At the r2SCAN+rVV10 level, AlMe3 adsorbed on fluorinated β-Ga2O3(010), with 2.9 terminal F and 8.7 bridging F per nm² (coverage 0.73 per nm², intact) (remark: partly dissociated, with a bond stretched by over 18%; the surface is metastable, as it has a lower form; at best metastable, as a reacted form is lower in r2SCAN+rVV10) shows a shortest bond from adsorbate C to surface Ga of 2.01 Å, a shortest bond from adsorbate Al to surface F of 1.74 Å, a largest change in Al-C bond length on adsorption of 0.451 Å and a largest change in C-H bond length on adsorption of 0.013 Å.